Simulation summary

## Au3CuNbAs3 (No. 12)
r2SCAN+rVV10 results
formation energy: -0.14 eV per atom

## ordered NiSe0.5S0.5 (No. 59)
r2SCAN+rVV10 results
formation energy: -0.43 eV per atom